Calculated properties

Calculations on half-Heusler PbAuEr with DFT-PBEsol yield a density of states N(E) averaged over approximately E_F ± 0.4 eV of 1.907 states/eV per atom, a spin polarisation in the vicinity of the Fermi level of -81.59 % and a largest local magnetic moment (spin contribution) of 2.548 μ_B.
With DFT-HSE06, we obtain for the Sr-Nb-Ir-Al compound SrNbIr₂Al [I4̄m2] a density of states N(E) averaged over approximately E_F ± 0.4 eV of 0.646 states/eV per atom.
With DFT-HSE06, we obtain for a W-on-Ge substitution in titanium cobalt germanide (Ti₄Co₇Ge₆) [Im3̄m] (1 of 12 replaced) a density of states N(E) averaged over approximately E_F ± 0.4 eV of 0.293 states/eV per atom.
With DFT-PBEsol, we obtain for a neutral Cu-on-Mn antisite in yttrium manganese copper carbide (Y₂MnCuC) [P4/mmm] (30 atoms per supercell) (remark: not the ground state; doubtful) a density of states N(E) averaged over approximately E_F ± 0.4 eV of 0.700 states/eV per atom, a spin polarisation in the vicinity of the Fermi level of -11.69 %, a net magnetic moment of the simulation cell (spin only) of 2.039 μ_B and a largest local magnetic moment (spin contribution) of 1.896 μ_B.
Calculations on RhPdCaGeP [C2] with BEEF-vdW yield a density of states N(E) averaged over approximately E_F ± 0.4 eV of 0.599 states/eV per atom and a ΔH_mix relative to CaRh₂GeP (I4mm) and CaPd₂GeP (I4mm) of 39.20 meV/atom.
Calculations on a P-on-N substitution in calcium tungsten nitride (Ca₃WN₃) [P6₃/m] (1 of 12 replaced) with DFT-r2SCAN yield a density of states N(E) averaged over approximately E_F ± 0.4 eV of 0.378 states/eV per atom.
With MGGAC, we obtain for a neutral N-site vacancy (next to 6 Hf) in hafnium vanadium nitride (Hf₂VN₃) [P3̄m1] (24 atoms per supercell) (remark: doubtful: the run may have ended in a false, metastable or unconverged electronic or spin state) a density of states N(E) averaged over approximately E_F ± 0.4 eV of 0.564 states/eV per atom, a net magnetic moment of the simulation cell (spin only) of 0.028 μ_B and a largest local magnetic moment (spin contribution) of 0.006 μ_B.
With DFT-HSE06, we obtain for a neutral Ga-site vacancy (site 1 of 3) in Mg-Ga-Al compound Mg₆Ga₅Al [Immm] (36 atoms per supercell) a density of states N(E) averaged over approximately E_F ± 0.4 eV of 0.313 states/eV per atom.
Calculations on a Pd-on-Co substitution (next to 8 Co and 4 Fe) in Fe-Co-Ni compound FeCo₂Ni₂ [I4mm] (1 of 18 replaced) with DFT-PBEsol yield a density of states N(E) averaged over approximately E_F ± 0.4 eV of 1.115 states/eV per atom, a spin polarisation in the vicinity of the Fermi level of -43.95 %, a net magnetic moment of the simulation cell (spin only) of 61.77 μ_B and a largest local magnetic moment (spin contribution) of 2.581 μ_B.
Calculations on an Al-on-B substitution (site 1 of 4) in iron nickel boride (FeNi₅B₆) [Amm2] (1 of 18 replaced) with DFT-r2SCAN yield a density of states N(E) averaged over approximately E_F ± 0.4 eV of 0.303 states/eV per atom, a spin polarisation in the vicinity of the Fermi level of -3.69 %, a net magnetic moment of the simulation cell (spin only) of 4.731 μ_B and a largest local magnetic moment (spin contribution) of 1.627 μ_B.
With HSE03, we obtain for Zn substituting for In in Sc3AuIn2 [P4/mmm] (1 in 8) a density of states N(E) averaged over approximately E_F ± 0.4 eV of 0.590 states/eV per atom.
Calculations on calcium palladium aluminum silicide (CaPdAl₂Si) [Fmm2] with DFT-r2SCAN yield a density of states N(E) averaged over approximately E_F ± 0.4 eV of 0.251 states/eV per atom, a G_H of 54.03 GPa, an E_VRH of 135.6 GPa, a Poisson's ratio (Voigt–Reuss–Hill average) of 0.255, an isotropic aggregate V_P of 6.322 km/s and a polycrystalline shear wave velocity of 3.628 km/s.
Calculations on a Cd-on-Mg substitution in Ca-Mg-Sn compound CaMg₄Sn₃ [P4/mmm] (x_Cd = 6.25%) with MS-PBEl yield a density of states N(E) averaged over approximately E_F ± 0.4 eV of 0.246 states/eV per atom.
With DFT-PBEsol, we obtain for strontium gold zinc silicide (Sr₂Au₄ZnSi₃) [C222] a density of states N(E) averaged over approximately E_F ± 0.4 eV of 0.390 states/eV per atom.
With v2-sregTM, we obtain for Ni₆Ca₂GeC [R3̄m] a density of states N(E) averaged over approximately E_F ± 0.4 eV of 0.514 states/eV per atom.
Calculations on Rh substituting for Co in Heusler TiCo2Al [Fm-3m] (1 in 16) with DFT-r2SCAN yield a density of states N(E) averaged over approximately E_F ± 0.4 eV of 0.345 states/eV per atom, a net magnetic moment of the simulation cell (spin only) of 8 μ_B and a largest local magnetic moment (spin contribution) of 0.953 μ_B.
With r²SCAN+D3(BJ), we obtain for Zr₃CN [R3m] a density of states N(E) averaged over approximately E_F ± 0.4 eV of 0.505 states/eV per atom.
Calculations on Sn₂GaInAg₈Sb₄ [Fmm2] with DFT-r2SCAN yield a density of states N(E) averaged over approximately E_F ± 0.4 eV of 0.313 states/eV per atom.
Calculations on W₃NbSe₅Te₃ [P3m1] with DFT-HSE06 yield a density of states N(E) averaged over approximately E_F ± 0.4 eV of 0.208 states/eV per atom.
Calculations on the Ca-Mg-Sc-Ru compound Ca₂Mg₂₅Sc₁₈Ru₉ [Cmmm] (middle dopant–dopant configuration) with DFT-HSE06 yield a density of states N(E) averaged over approximately E_F ± 0.4 eV of 0.346 states/eV per atom.
With DFT-HSE06, we obtain for a W-on-Nb substitution in vanadium tantalum niobium carbide (VTa₂NbC₄) [R3̄m] (1 of 4 replaced) a density of states N(E) averaged over approximately E_F ± 0.4 eV of 0.295 states/eV per atom.
With r²SCAN+D3(BJ), we obtain for the Pd-Sn compound PdSn₂ [Fm3̄m] (remark: doubtful) a density of states N(E) averaged over approximately E_F ± 0.4 eV of 0.326 states/eV per atom.
Calculations on a Ti-on-Ta substitution (next to 5 Si, 2 Ta and 8 V) in tantalum niobium vanadium silicide (Ta₃NbV₆Si₆) [Amm2] (1 of 6 replaced) with DFT-r2SCAN yield a density of states N(E) averaged over approximately E_F ± 0.4 eV of 0.612 states/eV per atom.
With DFT-HSE06, we obtain for V substituting for Nb (site 1 of 2) in TiNb3Mo4 [Pmmm] (1 in 12) (remark: doubtful: the cells may differ in a second way, such as a distortion that only some of them made, so their differences needn't come from the stated change) a density of states N(E) averaged over approximately E_F ± 0.4 eV of 0.816 states/eV per atom.
Calculations on In substituting for Pd in TiPt9Pd2 [P4/mmm] (1 in 4) with DFT (LDA) yield a density of states N(E) averaged over approximately E_F ± 0.4 eV of 1.020 states/eV per atom.
Calculations on a neutral Fe-site vacancy (site 2 of 2) in Fe-Co compound Fe₃Co₅ [R3̄m] (32 atoms per supercell) with r²SCAN+rVV10 yield a density of states N(E) averaged over approximately E_F ± 0.4 eV of 0.576 states/eV per atom, a spin polarisation in the vicinity of the Fermi level of -52.07 %, a net magnetic moment of the simulation cell (spin only) of 68.93 μ_B and a largest local magnetic moment (spin contribution) of 3.066 μ_B.
Calculations on ordered Hf₀.₅Ti₁.₅P [I4mm] with DFT-r2SCAN yield a density of states N(E) averaged over approximately E_F ± 0.4 eV of 0.554 states/eV per atom.
Calculations on a Zr-on-vanadium substitution in A15 IrV₃ [Pm3̄n] (1 of 24 replaced) with DFT (LDA) yield a density of states N(E) averaged over approximately E_F ± 0.4 eV of 0.854 states/eV per atom.
Calculations on a neutral O-site vacancy (6-fold site) in magnesium aluminum oxide (Mg₆AlO₈) [Fm3̄m] (60 atoms per supercell) with AM05 yield a density of states N(E) averaged over approximately E_F ± 0.4 eV of 0.515 states/eV per atom.
With optB88-vdW, we obtain for a Ta-on-Zr substitution in zirconium titanium molybdenum silicide (ZrTiMo₂Si₄) [Pmm2] (1 of 4 replaced) a density of states N(E) averaged over approximately E_F ± 0.4 eV of 0.677 states/eV per atom.
With DFT-HSE06, we obtain for a Li-on-Ag substitution in Au-Ag compound Au₂Ag [I4/mmm] (1 of 9 replaced) a density of states N(E) averaged over approximately E_F ± 0.4 eV of 0.238 states/eV per atom.
Calculations on an Al-on-Pt substitution (4-fold site) in barium platinum copper germanide (Ba₂Pt₃CuGe₄) [C222] (1 of 9 replaced) with DFT-r2SCAN yield a density of states N(E) averaged over approximately E_F ± 0.4 eV of 0.456 states/eV per atom.